Formula & Space group & Case & Method & Result \\
\hline
lithium fluoride (LiF) & - & at 10 GPa & LDA & conduction-band effective mass 1.08 m₀ \\
FeCoSi & P-3m1 & +2.4% biaxial strain parallel to (0001) & PET-OMat-S (machine-learned potential) & cell volume per atom 11.3 Å³/atom \\
TaWCN & Pmm2 & -1.5% [001] uniaxial strain & PET-OMat-S (machine-learned potential) & cell volume per atom 10.7 Å³/atom \\
In5GaPAs5 & P3m1 & +1.5% biaxial strain in the (0001) plane, other dimensions held & TPSS & computed Eg 0.00 eV \\
MgCd2CoO4 & Cm & - & optB88-vdW & net spin moment 0.00 μ_B/atom \\
Y3Ni6Si2 & Im-3m & +2.4% [111] uniaxial strain & GGA-PBE & computed Eg 0.00 eV \\
YCl3 & - & sheet, -0.75% biaxial strain in its plane & PET-OMAD-S (machine-learned potential) & lowest zone-centre optic mode frequency (negative when imaginary) 49.66 cm⁻¹ \\
Sn2CdZnO4 & P4/mmm & - & SevenNet-l3i5 (machine-learned potential) & compression modulus 130 GPa \\